Computed values

HSE06-D3//r2SCAN+rVV10 predicts that NH2 adsorbed on β-Si3N4(0001) with 6.0 Cl and 6.0 NH per nm² (coverage 0.67 per nm², intact) (remark: not checked against measurements; at best metastable, as a reacted form is lower in r2SCAN+rVV10) has an adsorption energy (negative if bound) of -0.12 eV.
r2SCAN predicts that a H interstitial defect neighboring Y incorporated on the La sublattice in A-La2O3 (charge +1, C1 symmetry, atom: the defect's H, with 1 O, 1 Y and 2 La as neighbours) has an on-site force constant (stiffest axis, with all other atoms held) of 39.8 eV/Å², an on-site force constant (middle axis, with all other atoms held) of 4.78 eV/Å², an on-site force constant (softest axis, with all other atoms held) of 1.52 eV/Å² and a harmonic zero-point energy with H less that with D of 89 meV.
r2SCAN+rVV10 gives Zn0.67Mg0.33O:Sc with compensating cation vacancies, layered hexagonal with the layers fixed flat, cation-site fractions 4.17% Sc and 2.08% vacant (relaxed lattice parameters and positions (zero stress), one Zn29Mg16Sc2O48 SQS, no configurational averaging) (remark: the same calculation in HSE06 missed its lab check) a theoretical band gap (counting any defect levels) of 1.95 eV.
optB88-vdW//rev-vdW-DF2 gives the Co(CH2CHCH2)(CO)3/Co(0001) adsorption system (remark: the same calculation in rev-vdW-DF2 missed its lab check on binding energies; a ligand is bound by another atom than usual) a harmonic free energy of adsorption at 10 Pa (200 °C) of -1.08 eV, a harmonic free energy of adsorption at 10 Pa (300 °C) of -0.78 eV and a harmonic free energy of adsorption at 10 Pa (400 °C) of -0.48 eV.
r2SCAN gives an O antisite on the N site neighboring B incorporated on the Si sublattice in sinoite (Si2N2O) (charge 0, C1 symmetry, atom: the defect's O, with 2 Si as neighbours) a bond angle Si-O-Si of 126 degrees.
HSE06-D3(BJ)//r2SCAN+rVV10 gives the ligand transfer F* + AlCl(CH3)2 → Cl* + AlF(CH3)2, which hands Cl to a top La atom (originally bonded to 9 F; already with 1 Cl in place of as many F) on (0001) LaF3 surface (cell area 1.33 nm²) (remark: not checked against measurements) an energy of the most strongly bound state found (relative to the separated reactants) of -2.40 eV.
PBE0-D3(BJ)//ωB97X-D3(BJ) gives the product complex for the gas-phase ligand-exchange reaction InH2F + BH3 → InH3 + BH2F (multiplicity = 1) (remark: not checked against measurements) an enthalpy at 298 K relative to the separated reactants of -136.0 kJ/mol.
r2SCAN+rVV10//rev-vdW-DF2 gives AlF adlayer on the Al-terminated Ni2Al3 (10-11) facet (A = 1.21 nm²) (remark: not checked against measurements; lies above a mixture of thinner and denser layers in rev-vdW-DF2) a mean adsorption energy per adsorbate (negative if bound) (2.5 per nm²) of -2.43 eV, a mean adsorption energy per adsorbate (negative if bound) (4.1 per nm²) of -2.31 eV and a mean adsorption energy per adsorbate (negative if bound) (6.6 per nm²) of -2.39 eV.
PBEsol on HSE06 geometries predicts that a H interstitial defect neighboring Si incorporated on the Al sublattice in theta-Al2O3 (charge +1, spin 1/2, on the Al site with 4 O at a mean 1.77 Å, about C1 symmetry, nucleus: O with 1 Si at 1.66 Å and 2 Al at 1.91 to 1.96 Å, 2.16 Å from the atom with the most spin) (remark: this charge is never the stable one; the sign means little, as η is near 1) has a quadrupole coupling eQVzz/h of ¹⁷O of -3.68 MHz.
LAK on r2SCAN geometries gives an O atom (neighbours Ga at 1.86 Å (which has 4 O), Ga at 1.88 Å (3 O), Ga at 1.95 Å (5 O); 2.89 Å from the defect) at an O vacancy holding one H (charge 0; as H on metal; the missing O was bonded to 3 Ga; nearest metals Ga at 1.7 Å, Ga at 2.5 Å, Ga at 2.7 Å, Ga at 3.2 Å and Ga at 3.7 Å) in Ga2O3 (amorphous) (remark: a learned potential made the glass; this form is never the stable one in HSE06) a net s spin on the atom (in its PAW sphere) of 0.009 electrons and a net p spin on the atom (in its PAW sphere) of 0.050 electrons.
LAK with a full core hole on r2SCAN geometries predicts that an O atom (neighbours Ga at 1.86 Å (which has 4 O), Ga at 1.89 Å (5 O), In at 2.10 Å (5 O); 2.72 Å from the defect) at an O vacancy (charge 0; the missing O was bonded to 2 Ga; nearest metals Ga at 1.6 Å, Ga at 1.7 Å, Ga at 2.6 Å, In at 3.3 Å and In at 3.5 Å) in amorphous indium gallium oxide with an atomic In:Ga ratio of 1:2 (broadened by 1 eV, energy scale aligned to the experimental peak of ZnO) (remark: such values missed their lab check; a learned potential made the glass) has an onset of the O K-edge absorption (where the cross-section reaches 0.25 Mb) of 532.41 eV, a centroid of the O K-edge absorption (over 528 to 548 eV) of 538.91 eV, a peak energy of the O K-edge absorption (1st of 3 peaks) of 534.4 eV, a peak energy of the O K-edge absorption (2nd of 3 peaks) of 538.8 eV and a peak energy of the O K-edge absorption (3rd of 3 peaks) of 546.4 eV.
optB88-vdW//rev-vdW-DF2 predicts that the reaction Zr(MeCp)2(CH3)* → Zr(MeCp)(CH3)* + (MeCp)* on Al-terminated D023-ZrAl3(110) (remark: this method puts whole depositions too far uphill) has a reaction energy (each species adsorbed separately) of -0.29 eV.
LAK on r2SCAN geometries gives a Zn atom (bonded to 5 O; 3.63 Å from the defect) at an O vacancy holding one H (charge +1; as H on metal; the missing O was bonded to 3 Ga; nearest metals Ga at 1.8 Å, Ga at 2.1 Å, Ga at 2.9 Å, Ga at 3.1 Å and Ga at 3.7 Å) in amorphous gallium zinc oxide with an atomic Ga:Zn ratio of 5:1 (remark: such values missed their lab check; a learned potential made the glass; includes a lasting rearrangement of the glass) a quadrupole coupling C_Q of ⁶⁷Zn of 19.9 MHz.
rev-vdW-DF2 predicts that the reaction Mo(PhEt)2* → Mo(cyclo[C(CHCH3)CHCHCHCHCH])(PhEt)* + H* on Mo(321) precovered with 0.6 PhEt per nm² (1.67 nm² cell, PhEt: ethylbenzene) has a C-H distance in the transition state (breaking bond) of 1.57 Å, a magnitude of the transition state's imaginary frequency (rigid slab) of 946 cm-1, a net Bader charge on the adsorbate in the transition state of -1.92 e and a zero-point correction to the forward barrier of -0.16 eV.
G0W0@ωB97X-D3(BJ)//ωB97X-D3(BJ) predicts that gaseous Si(OMe)3(OCH2CF3) (name: trimethoxy(2,2,2-trifluoroethoxy)silane) has a binding energy of occupied level 13 (counted from the highest, with levels of like energy grouped) of 15.8 eV, a binding energy of occupied level 14 (counted from the highest, with levels of like energy grouped) of 16.4 eV, a binding energy of occupied level 15 (counted from the highest, with levels of like energy grouped) of 16.7 eV, a binding energy of occupied level 16 (counted from the highest, with levels of like energy grouped) of 16.7 eV, a binding energy of occupied level 17 (counted from the highest, with levels of like energy grouped) of 17.0 eV and a binding energy of occupied level 18 (counted from the highest, with levels of like energy grouped) of 17.3 eV.
PBE0-D3(BJ)//ωB97X-D3(BJ) predicts that the gas-phase addition of BH3 to Nb((CH3)3CN)(N(CH3)2)3 giving NbH(BH2NC(CH3)3)(N(CH3)2)3 (remark: not checked against measurements; a species has a lower, rearranged form) has a reaction enthalpy at 298 K of -120.3 kJ/mol.